{"formula": "rutile SnO2", "sg": "P42/mnm", "case": "interstitial Cu, charge +2, 1 unpaired electron", "xc": "HSE06", "smallest eigenvalue of the on-site force-constant matrix of Cu [eV/Å²]": 5.0, "intermediate principal value of the onsite force-constant tensor Φii of the copper atom [eV/Å²]": 12.3, "Cu self-force constant along the stiffest principal axis [eV/Å²]": 37.5}